r²SCAN on r²SCAN+rVV10 geometries predicts that a freestanding Hf₀.₅Zr₀.₅O₂ membrane with (010) faces and 4 cation layers, derived from the polar oIII polymorph (Pca2_1) (polarization along c, alternating Hf and Zr planes, 2 O per 27 Å² cell on each surface replaced by 2 F each) (remark: not checked against measurements; the bare film is only metastable; it may have no barrier to the lower form; only metastable) has a ΔE per O → 2 F exchange vs. the bare slab (HF in, H₂O out, negative if favorable) of -2.530 eV.

HSE06 on r²SCAN+rVV10 geometries predicts that a free-standing (011) film of 8 cation layers cut from polar orthorhombic (Pca21) HfO2 (polar axis c, at -1.5% biaxial strain, with 1 × (OH⁻ added on the positive face and H⁺ added on the negative face) per 36 Å² cell) (remark: not checked against measurements; the bare film is only metastable) has an energy of reaction of the pristine film with H₂O, per charge pair formed on its faces (negative if exothermic) of -3.512 eV.

LDA on r²SCAN+rVV10 geometries predicts that an unsupported 8-cation-layer ZrO₂ (112) slab cleaved from the tetragonal P42/nmc phase (orientation given for a 3.6 × 3.6 × 5.2 Å bulk cell, excess oxygen bound as peroxide, 3 O per 37 Å² cell on each surface) (remark: not checked against measurements; the bare film is only metastable) has a peroxide formation energy per added O, referenced to the clean slab and O₂ (negative = exothermic) of -0.094 eV.